Computed values

- SiH$_{3}$Cl on Si-terminated Mo$_{3}$Si(110) with a preadsorbed N(CH$_{3}$)$_{2}$ density of 3.7 × 10¹⁴ cm⁻², slab area 1.35 × 10⁻¹⁴ cm² per cell: rev-vdW-DF2 (remark: an adsorbed state may be short-lived; the search may have missed a lower arrangement of the layer) q$_{ads}$ (Bader) -0.50 e, ΔWF on adsorption 0.49 eV, top harmonic vibrational frequency of the adsorbed species 2085 cm⁻¹
- aniline adsorbed on hydroxylated α-Al2O3(0001), with 5.1 terminal OH and 5.1 bridging OH per nm², molecular adsorption, coverage 0.73 nm⁻²: r2SCAN+rVV10 (remark: at best metastable, as a reacted form is lower in r2SCAN+rVV10; a bond of the surface opens) adsorbate net charge from Bader analysis 0.05 e, vacuum-level change caused by the adsorbate -1.28 eV
- Mo(CO)6 adsorbed on an amorphous HfO2 surface carrying 6.7 F per nm², not dissociated, surface concentration 0.84E14 cm-2: r2SCAN+rVV10 (remark: one small patch, and a learned potential made the glass; the surface is metastable, as it has a lower form) adsorbate net charge from Bader analysis 0.05 e, vacuum-level change caused by the adsorbate -0.64 eV
- cyclo[CCH(O)CH$_{2}$CH$_{2}$CCHCH$_{2}$CH$_{2}$] surface species on iridium (100): rev-vdW-DF2 (remark: some starts fell apart, so it may be short-lived) q$_{ads}$ (Bader) -0.77 e, work function change upon adsorption at one adsorbate per 1.19 nm² -1.15 eV, top harmonic vibrational frequency of the adsorbed species 2987 cm⁻¹
- GaMe3 adsorbed on Ge(100)-(2×1), with one SH and one H on each dimer, and every SH on the same side of the row, molecular adsorption, coverage 0.78 nm⁻²: r2SCAN+rVV10 (remark: at best metastable, as a reacted form is lower in r2SCAN+rVV10) adsorbate net charge from Bader analysis -0.09 e, vacuum-level change caused by the adsorbate 0.27 eV
- SiH3(NMe2) adsorbed on bare TiC(100), coverage 0.82 per nm², intact: r2SCAN+rVV10 (remark: at best metastable, as a reacted form is lower in r2SCAN+rVV10) adsorbate net charge from Bader analysis 0.10 e, adsorbate-induced work-function shift, Δφ -0.18 eV
- H$_{2}$O adsorbed on a (110) molybdenum surface already carrying 2.3 ethylcyclopentadienyl ligands per square nanometer, slab area 1.75 × 10⁻¹⁴ cm² per cell: rev-vdW-DF2 q$_{ads}$ (Bader) -0.08 e, ΔWF on adsorption -0.08 eV, top harmonic vibrational frequency of the adsorbed species 3559 cm⁻¹
- extra O atom on RhAl(110) (Al/Rh termination) at a pre-existing O coverage of 8.9 nm⁻², slab area 1.01 × 10⁻¹⁴ cm² per cell: rev-vdW-DF2 (remark: the surface itself rearranges; the layer rearranges into a higher form than its reference, and a lower one may exist; may include a further rebuilding of the surface) q$_{ads}$ (Bader) -1.51 e, ΔWF on adsorption -0.07 eV, top harmonic vibrational frequency of the adsorbed species 643 cm⁻¹
- Ru(dmbd)(CO)3 adsorbed on Al-terminated RuAl(100) precovered with 1.9 CH3CH(CH2)CH3 per nm², 1.61 nm² cell, dmbd: 2,3-dimethylbutadiene: rev-vdW-DF2 q$_{ads}$ (Bader) -1.96 e, ΔWF on adsorption -0.15 eV, top harmonic vibrational frequency of the adsorbed species 3112 cm⁻¹
- CO2 adsorbed on Ru/Si-terminated CsCl-type RuSi(110) precovered with 6.2 CO per nm², slab area 0.97 × 10⁻¹⁴ cm² per cell: rev-vdW-DF2 q$_{ads}$ (Bader) -0.01 e, ΔWF on adsorption -0.02 eV, top harmonic vibrational frequency of the adsorbed species 2347 cm⁻¹
- Rh(CH2CHCHCH2)Cp adsorbed on Rh(111) precovered with 12.7 H per nm², slab area 1.57 × 10⁻¹⁴ cm² per cell: rev-vdW-DF2 q$_{ads}$ (Bader) 0.18 e, ΔWF on adsorption -0.96 eV, top harmonic vibrational frequency of the adsorbed species 3114 cm⁻¹
- AlH(CH$_{3}$) coadsorbed with a pre-existing Cp adlayer (3.0 per nm²) on Al/Sc-terminated Al$_{3}$Sc(111), slab area 2.03 × 10⁻¹⁴ cm² per cell: rev-vdW-DF2 (remark: the surface itself rearranges; may include a further rebuilding of the surface) q$_{ads}$ (Bader) -0.26 e, ΔWF on adsorption 0.04 eV, top harmonic vibrational frequency of the adsorbed species 3045 cm⁻¹
- OH adsorbate on Si-terminated CoSi$_{2}$(111) bearing 9.9 N atoms nm⁻², slab area 1.12 × 10⁻¹⁴ cm² per cell: rev-vdW-DF2 (remark: the surface itself rearranges; the layer rearranges into a higher form than its reference, and a lower one may exist; may include a further rebuilding of the surface) q$_{ads}$ (Bader) -0.82 e, ΔWF on adsorption 0.02 eV, top harmonic vibrational frequency of the adsorbed species 3457 cm⁻¹